| formula | case | method | remark | Franck–Condon relaxation energy in charge state -1 after a vertical transition from charge state -2 [eV] | S (q = -1, from the q = -2 geometry) | effective phonon frequency ħΩ for charge state -1 in the -1/-2 configuration coordinate diagram [meV] | Franck–Condon relaxation energy in charge state -2 after a vertical transition from charge state -1 [eV] | S (q = -2, from the q = -1 geometry) | effective phonon frequency ħΩ for charge state -2 in the -1/-2 configuration coordinate diagram [meV] |
|---|---|---|---|---|---|---|---|---|---|
| β-Si$_3$N$_4$ | nearest-neighbor V$_\text{N}$–Ti$_\text{Si}$ pair, N site with Si coordination number 3 and average bond distance 1.74 Å, supercell moment 0 μB for charge -1, 1 μB for charge -2, metastable atomic arrangement for charge -1 | r2SCAN meta-GGA | such values missed their lab check | 0.61 | 8.1 | 61 | 0.59 | 8.1 | 59 |